DFT results

FeAlH3 in Cmcm was studied in r2SCAN+rVV10, where its hole density of states mass equals 1.6 m_e, its effective density of valence states at 300 K equals 5.2e+19 per cm³ and its distance to the next valence band equals 1.11 eV.
TaCu₃S₄ in Pmn2₁ was studied in r²SCAN, where its hole mass (along b) equals 0.68 m_e, its hole mass (along a) equals 1.2 m_e and its hole mass (along c) equals 1.2 m_e.
TaNa₂KO₄ in I4̄2m was studied in r²SCAN, where its nearest neighbours (Ta–O) equals 1.86 Å, its nearest neighbours (Na–O) equals 2.29 Å and its nearest neighbours (K–O) equals 2.81 Å.
Co₂NiLi₃O₆ in C2/m was studied in r2SCAN+U, where its effective density of valence states at 300 K equals 1.6e+20 per cm³, its distance to the next valence band of its spin equals 0.35 eV and its distance to the valence top of the other spin equals 0.28 eV.
Within r²SCAN, SrCu2Ge2 in I4/mmm is found to have a field gradient's asymmetry (Ge) of 0.00, a quadrupole coupling size (Ge) of 34.8 MHz and a highest NQR line (Ge) of 5.80 MHz.
CaPd2PtB in P4/mmm was studied in r²SCAN, where its states at the Fermi level per eV per atom of its element (Ca 3d) equals 0.14, its states at the Fermi level per eV per atom of its element (Pd 4d) equals 0.44, its states at the Fermi level per eV per atom of its element (Pt 5d) equals 0.35 and its states at the Fermi level per eV per atom of its element (B 2p) equals 0.71.
Within r²SCAN, GaMg₄Sr in Cmcm is found to have a width of hyperbolic range of 0.00 eV and a mean interband ε2 from 800 to 2500 nm of 37.
C9H10N2S2 in P-1 was studied in r2SCAN+rVV10 shifted to the HSE06 gap, where its refractive index at long wavelengths equals 1.97, its electronic permittivity equals 3.87, its refractive index at 589 nm equals 2.12, its birefringence at long wavelengths equals 0.761, its birefringence at 589 nm equals 1.031 and its onset of direct absorption at 1 per μm equals 3.08 eV.
Within r²SCAN, Ca5Sn4 in C2/m is found to have a mean interband ε2 from 800 to 2500 nm of 10.
Within r²SCAN, PdNi₅Sc₆ in Cmmm is found to have a permittivity at 633 nm (ε1) of -1.4 and a permittivity at 633 nm (ε2) of 6.9.
NiYP₂ in I4̄m2 was studied in r²SCAN, where its resistivity times mean free path along worst axis equals 17.3 ×10⁻¹⁶ Ω m².
Within r2SCAN+rVV10, TbUSe4 in C2/m is found to have an electron mass (along b) of 4.0 m_e, an electron mass (at 10° from c) of 9.6 m_e and an electron mass (at 10° from the normal to the bc plane) of 22 m_e.